Crystal  System  Theory  Remark  Ionic polarization from formal charges [μC/cm²]
anatase TiO2 with 1 Zn for Ti and 1 O vacancy in 16 formula units  lowest arrangement found, stress-free, space group Pm, the ideal anatase cell's axes a ≤ b  LDA  not checked against measurements; the cell is polar, so this may be a frozen ferroelectric's response; includes local shifts around the defects  2.8